First-principles data

Crystal & Theory & E − E_VBM of the first defect level [eV] & Depth of the last level below the conduction band edge [eV] & log₁₀ of the dark current density J_dark [A/cm²] \\
\hline
Te–Ga defect in Si (thickness 1.9 µm, doping 2e14 cm⁻³) & VASP (PBE, full mesh) & 0.878 & 0.276 & -20.3 \\
Te in 2 µm of silicon, doped to 1e15 cm⁻³ & VASP (PBE, one k-point) & 0.506 & 0.382 & -16.6 \\